Computed values

| Crystal | Method | Result |
|---|---|---|
| Li/InGaAs₂ (001) | r2SCAN meta-GGA | interface energy -2.57 J m⁻² |
| film of Fd3̄m ScNi₂ (111) on I4̄2d AgAlSe₂ (110) | r2SCAN+rVV10 | shortest nearest-neighbour distance across the interface 2.24 Å; interface dipole (ID) -0.623 eV |